DFT results

| Compound | Symmetry | Case | Method | Remark | Result |
|---|---|---|---|---|---|
| one Cl atom replacing one O atom in amorphous In-Ga-Zn oxide (In:Ga:Zn atomic ratio 2:2:1) | - | host O site with Ga/In/Zn/In neighbours originally at 1.93/2.09/2.15/2.15 Å, E$_F$ at CB minimum, w.r.t. ½Cl$_2$ and ½O$_2$ | r²SCAN | a learned potential made the glass; not checked against measurements; one site in one model | formation energy at charge +1 2.37 eV |
| (2×1)-reconstructed Si(100) surface with each dimer atom capped by a single H | - | band of the bend of CH bonded to two C and Hf (mixed with the C-C stretch of CH bonded to two C and Hf; the 4th highest in wavenumber of 6 such; 2 modes per cell) at the reacting site after the step Si-H* + HfCp(NMe2)3 → Si-Hf(C5H5)(NMe2)2* + HNMe2, cell area 1.2 nm² | rev-vdW-DF2 | not checked against measurements; the product may have lower forms | infrared band strength per cell for out-of-plane polarisation 8.1 km/mol |
| wurtzite AlN doped with 8.33% Lu on the cation sites | - | (0001) thin film under 0% biaxial strain, one quasirandom Al$_{44}$Lu$_4$N$_{48}$ supercell, monodomain state | GGA-PBEsol | not checked against measurements | piezoelectric stress coefficient e$_{33}$ 1.78 C/m²; piezoelectric stress coefficient e$_{31}$ -0.68 C/m²; piezoelectric stress coefficient e$_{15}$ -0.33 C/m²; effective piezoelectric stress coefficient e$_{31}$,f of a clamped film -1.36 C/m² |
| amorphous SiO$_2$ film surface with an areal OH density of 4.1/nm² | - | reaction [C5H13O2Si]* + Ru(PhEt)(Et-chd) → [C5H13O2Si]Ru(PhEt)* + Et-chd (Ru(PhEt)(Et-chd) = (1-ethyl-1,4-cyclohexadiene)(ethylbenzene)ruthenium) at a full inhibitor layer of trimethoxy(propyl)silane (bound by Si(nPr)(OMe)3 + H* → SiC5H13O2* + CH4O; 2.8 per nm²), less one molecule per cell,, 1.45 nm² supercell | optB88-vdW//r²SCAN+rVV10 | not checked against measurements; from a constrained structure, not a true saddle; one patch of a glass that a learned potential made; the constraint may raise the top; the products lie above the transition state; the slab has a lower form | E$_{TS}$ relative to the separated reactants 1.72 eV |
| amorphous InGaZnO$_4$ cooled from the melt at 3 K/ps | - | In atom (neighbours O at 2.03, 2.19, 2.24, 2.26, 2.29 and 2.30 Å; nearest metal Zn at 3.21 Å; 2.68 Å from the defect) at interstitial H (charge +1; as a hydroxyl; nearest metals Ga at 2.5 Å, Ga at 2.6 Å, In at 2.6 Å, In at 2.7 Å and In at 2.7 Å) | r²SCAN | such values missed their lab check, which had only other elements; a learned potential made the glass | ¹¹⁵In quadrupolar coupling constant C_Q -214 MHz; η$_Q$ 0.79 |
| isolated neutral H–Ge atom pair | - | ΔE = E$_{pair}$ − ΣE_atom, lowest electronic state identified | scalar-relativistic r²SCAN | not checked against measurements | pair interaction energy at an interatomic distance of 0.05 Å 6268.4 eV; pair interaction energy at an interatomic distance of 0.07 Å 3936.2 eV; pair interaction energy at an interatomic distance of 0.1 Å 2314.4 eV; pair interaction energy at an interatomic distance of 0.125 Å 1621.0 eV; pair interaction energy at an interatomic distance of 0.15 Å 1187.0 eV; pair interaction energy at an interatomic distance of 0.2 Å 685.2 eV |
| freestanding (101)-oriented tetragonal Hf$_{0.5}$Zr$_{0.5}$O$_2$ (P42/nmc) thin film with a thickness of 5 cation layers | - | bare slab biaxially strained by -1.5%, Hf and Zr on alternating cation planes, indices based on a 3.6 × 3.6 × 5.2 Å unit cell | r²SCAN+rVV10 | this method missed its lab check | expansion (+) or contraction (−) of the 1–2 cation layer spacing relative to bulk (numbering starts at the face the polarization points toward) -3.1 %; expansion (+) or contraction (−) of the 2–3 cation layer spacing relative to bulk (numbering starts at the face the polarization points toward) -1.2 %; expansion (+) or contraction (−) of the 3–4 cation layer spacing relative to bulk (numbering starts at the face the polarization points toward) -1.2 %; expansion (+) or contraction (−) of the 4–5 cation layer spacing relative to bulk (numbering starts at the face the polarization points toward) -2.9 % |
| the gas-phase ion-pair formation e⁻ + SiOCl2 → SiCl2⁺ + O⁻ + e⁻ | - | - | ωB97M-V//ωB97X-D3(BJ) | not checked against measurements | 0 K thermochemical threshold energy 13.50 eV |
| clean (111) surface of iridium | - | surface Ir atom (bonded to 9 Ir, and to O of the adsorbate; level with the adsorbate-free surface's top heavy atom; one of 2 alike) beside intact adsorbed hexafluoroacetylacetone (enol), surface coverage 0.98 nm⁻² | r²SCAN ΔSCF on r²SCAN+rVV10 geometries | its lab check passed, but had no case like this | Fermi-referenced Ir 4f7/2 XPS binding energy calibrated to a single measured peak 60.45 eV; Ir 4f7/2 CLS relative to the substrate component -0.36 eV; Ir 4f7/2 CLS in the initial-state approximation, relative to the substrate peak -0.34 eV; final-state (screening) contribution to the Ir 4f7/2 binding energy shift from the substrate line -0.02 eV |
| bond scission in a free Rh(CO)(NO) molecule to form Rh(CO) and NO | - | - | PBE0-D3(BJ)//ωB97X-D3(BJ) | not checked against measurements | energy required to break the bond at T = 0 K 2.30 eV |
| Ti$_2$CN | I4$_1$/amd | $\mathrm{Al_{N}}$ defect, alloy with ordered site occupancies | r²SCAN | - | q$_{Bader}$(Al) -0.07 e; Al magnetic moment 0.0 μ_B; defect relaxation volume 13.4 Å3; closest Al-Ti contact 2.35 Å; closest Al-C contact 3.04 Å |
| gaseous HfCl⁺ | - | cation of: hafnium monochloride | ωB97M-V//ωB97X-D3(BJ) | spin-contaminated | spin degeneracy of the electronic ground state 1 |
| bare monoclinic HfO2(-111) | - | surface Hf atom (bonded to H and 6 O; 1.3 Å below the adsorbate-free surface's top heavy atom) beside reacted SiH3(NiPr2) (split into C6H16NSi (on O) and H (on Hf)), coverage 0.76 per nm² | PBEsol ΔSCF on r²SCAN+rVV10 geometries | its lab check passed, but had no case like this; other products may be lower; less sure for a transition metal in a compound | Hf 4f7/2 CLS relative to the substrate component -0.25 eV |
| HO$_2$⁻-mediated Ge–Ge bond oxidation of the Ge model cluster Ge(GeH$_3$)F$_2$–GeH$_3$ in water | - | 1 M etchant, +3 explicit H2O, multi-step oxidation | PBE0-D3(BJ)/SMD//B3LYP-D4 | this method missed its lab check; the change with temperature is unreliable; ωB97M-V's barriers for Ge and SiGe are far above those from measured etch rates | log10 of the per-bond transition state theory rate in s⁻¹ at 80 °C in 1 M etchant 3.0 |
| an O vacancy near the interface of SiO2 on GaN(1-100) | - | 3.5 Å into the amorphous SiO2 from interface 2, at a site bonded to 2 Si, Fermi level at the VBM of GaN, against O2 molecules | r²SCAN | one site in one model; not checked against measurements | formation energy of the defect with charge q = +2 3.24 eV; formation energy of the defect with charge q = +1 5.19 eV; formation energy of the defect with charge q = 0 6.18 eV |
| surface step [AlH$_2$(Me-amd)]_ads → [AlH$_2$]_ads + [Me-amd]_ads on the Ru(0001) facet | - | Me-amd: N,N'-dimethylacetamidinate | harmonic transition-state theory on RPBE//rev-vdW-DF2 | - | log10 of the forward rate constant in s⁻¹ at 200 °C -4.1; log10 of the forward rate constant in s⁻¹ at 300 °C -1.6; log10 of the forward rate constant in s⁻¹ at 400 °C 0.1; log10 of the reverse reaction rate per site in s⁻¹ at unit coverages and 300 °C 10.6; log10 of the reactive uptake coefficient per gas-surface collision at T = 300 °C 0.0 |